Computed values

Q: What does scalar-relativistic Hartree-Fock give for an isolated system of one neutral gallium atom and one neutral lead atom (lowest electronic state found, relative to the separate atoms) (remark: not checked against measurements; lacks spin-orbit coupling, which matters here)?
A: The interaction potential at an internuclear distance of 1.8 Å is 7.272 eV, the interaction potential at an internuclear distance of 2 Å is 2.689 eV, the interaction potential at an internuclear distance of 2.2 Å is 0.389 eV and the interaction potential at an internuclear distance of 2.4 Å is -0.672 eV.

Q: What does PBEsol on HSE06 geometries give for a vacancy–Mg defect pair (VO–MgSi) in alpha-quartz SiO2 (charge -1, spin 1/2, about C1 symmetry, nucleus: O with 1 Si at 1.56 Å and 1 Mg at 1.85 Å, 3.99 Å from the atom with the most spin)?
A: The isotropic ¹⁷O hyperfine constant A_iso is -7.24 MHz, the ¹⁷O anisotropic hfi parameter (A∥ − a)/2 is -1.51 MHz, the e²qQ/h for ¹⁷O is -2.58 MHz and the N↑ − N↓ in the atom's Voronoi cell is 0.013 electrons.

Q: What does RPBE//rev-vdW-DF2 give for the reaction Sc(C2H4)Cp2* → ScCp2* + C2H4* on Al/Sc-terminated Al3Sc(111) (remark: an earlier saddle may be higher; no saddle was found on the path)?
A: The maximum energy along the proposed reaction path, relative to the adsorbed reactant is 0.73 eV.

Task: estimate the r2SCAN+rVV10//rev-vdW-DF2 result for an adlayer of CH3 on Al/Ni-terminated NiAl(110) (0.94 nm² cell) (remark: not checked against measurements; a forced packing, past saturation).
Answer: average chemisorption or physisorption energy per adsorbate at 11.7 per nm², negative if bound -1.26 eV

Task: estimate the optB88-vdW//rev-vdW-DF2 result for the bond scission of adsorbed C2H5 that gives CH3CH* and H* on nickel (111) (remark: not checked against measurements).
Answer: reaction energy relative to isolated adsorbed species, without coadsorbate interactions -0.22 eV

Task: estimate the r2SCAN + SOC result for hexagonal Li2ZnGe in P6_3/mmc (r2SCAN structure).
Answer: ρ₀λ product along a (constant mean free path approximation) 38.6 ×10⁻¹⁶ Ω m², ρ₀λ product along c (constant mean free path approximation) 160 ×10⁻¹⁶ Ω m² and resistivity-mean free path product ρλ in the constant-λ approximation (from the orientationally averaged conductivity) 51.7 ×10⁻¹⁶ Ω m²

Q: What does hybrid DFT (HSE06) give for monoclinic ZrO2 in P21/c symmetry with an Si fraction of 12.5% on the cation sites, dopants occupying neighbouring cation planes in turn, the planes normal to c of the polar phase (stress-free, Zr28Si4O64 cell) (remark: not checked against measurements; the monoclinic phase is strongly distorted)?
A: The orientationally averaged ε_∞ is 4.36.

Q: What does r2SCAN+rVV10 give for the CoSi2/Al0.67Sc0.33N/CoSi2 stack in short circuit ((0001)-oriented wurtzite film, Si-terminated (111) electrodes) (8 cation planes thick, ordered alloy with zigzag chains of the rarer cation, fluorite-type CoSi2 strained to fit the film, abrupt single-domain model, polarized from bottom to top, with one N moved from the film's outermost layer into the electrode at the bottom interface, one per 83 Å², neutral cell, planes counted from the interface that the polarization points away from) (remark: not checked against measurements; an electrode reconstructed)?
A: The PDOS of cation plane 7 at the Fermi level is 0.0050 per eV per cation and the PDOS of cation plane 8 at the Fermi level is 0.050 per eV per cation.

Task: estimate the transition-state theory on r2SCAN+rVV10 result for bis(dimethylamino)dimethylsilane adsorbed on amorphous MoO3 with 4.1 OH per nm² (a model of molybdenum's native oxide) (1.46 nm² cell) (remark: not checked against measurements; an electron probably moves on adsorption; one patch of a glass that a learned potential made; the adsorbed molecule is an ion).
Answer: Arrhenius activation energy for molecular desorption (250 °C) 0.97 eV, log10 of the desorption prefactor of the molecularly adsorbed species in s⁻¹ at 250 °C 17.8, log10 of the rate coefficient for molecular desorption in s⁻¹ at 150 °C 6.2, log10 of the rate coefficient for molecular desorption in s⁻¹ at 250 °C 8.4, log10 of the rate coefficient for molecular desorption in s⁻¹ at 350 °C 9.9 and log10 of the rate coefficient for molecular desorption in s⁻¹ at 450 °C 11.0

Q: What does HSE06 at r2SCAN's lattice give for a H–vacancy defect pair (H_{i}–V_{B}) in cubic BN in F-43m (charge 0, C3v symmetry, local vibrational mode: the only one, mainly a stretch of N-H)?
A: The ω_harm is 3337 cm^-1.

Q: What does transition-state theory on rev-vdW-DF2//r2SCAN+rVV10 give for dicarbonyl(methylcyclopentadienyl)(nitrosyl)molybdenum adsorbed on a full inhibitor layer of bis(dimethylamino)dimethylsilane (bound by SiMe2(NMe2)2 + H* → SiC4H12N* + C2H7N; 1.8 per nm²) on a-Al2O3 slab with 7.2 surface OH per nm² (1.11 nm² cell) (remark: not checked against measurements; one patch of a glass that a learned potential made; the slab has a lower form; with estimated vibrations)?
A: The log10 of the rate coefficient for molecular desorption in s⁻¹ at 150 °C is 12.8.

Q: What does PBEsol + Boltzmann transport with a constant relaxation time give for tetragonal CaSi2 (r2SCAN structure) (remark: the same calculation in r2SCAN missed its lab check on Hall coefficients for a constant mean free path)?
A: The low-field ordinary Hall constant at 295 K for a field applied along the a direction (positive if hole-like) is 1.48 ×10⁻¹⁰ m³/C, the ordinary Hall coefficient R_0 in the low-field limit (T = 295 K, H ∥ c, negative for electrons) is 1.96 ×10⁻¹⁰ m³/C and the ordinary ⟨R_H⟩ (295 K, B → 0, orientation average) is 1.64 ×10⁻¹⁰ m³/C.

Task: estimate the r2SCAN+rVV10 result for SiCl4 adsorbed on fluorinated bixbyite In2O3(111), with 10.1 F per nm² (coverage 0.56 per nm², intact) (remark: one of several forms of this termination; at best metastable, as a reacted form is lower in r2SCAN+rVV10; a bond of the surface opens).
Answer: d_min(Cl_ads-In_surf) 2.61 Å, d_min(Si_ads-F_surf) 1.69 Å and largest change in Si–Cl bond distance upon adsorption 0.193 Å

Task: estimate the HSE06 on r2SCAN geometries result for an In atom (neighbours O at 2.00, 2.06, 2.09 and 2.13 Å; nearest metal In at 3.26 Å; 2.4 Å from the defect) at an O vacancy (charge +2; the missing O was bonded to 3 In and 1 Ga; nearest metals In at 2.4 Å, In at 2.6 Å, Ga at 2.7 Å, In at 3.0 Å and Zn at 3.6 Å) in low-density a-InGaZnO4 model with ρ = 4.75 g·cm⁻³ (remark: such values missed their lab check, which had only other elements; a learned potential made the glass; the structure isn't a minimum in HSE06; includes a lasting rearrangement of the glass).
Answer: ¹¹⁵In quadrupolar coupling constant C_Q -294 MHz and EFG tensor asymmetry 0.55

Task: estimate the RPBE-D3//r2SCAN+rVV10 result for ZnEt2 adsorbed on bare monoclinic HfO2(-111) (coverage 0.76 per nm², intact) (remark: not checked against measurements).
Answer: adsorbate binding energy E_b (more negative = stronger binding) -0.93 eV

Task: estimate the CCSD(T)//ωB97X-D3(BJ) result for the gas-phase protolysis WO2Cl2 + HCOOH → WO2(HCOO)Cl + HCl (remark: the same calculation in ωB97M-V missed its lab check on activation energies; a lower saddle may exist; its basis overbinds saddles with such heavy atoms, so the barrier is probably too low).
Answer: enthalpy of the singlet transition state relative to the separated reactants at 298 K 25.3 kJ mol⁻¹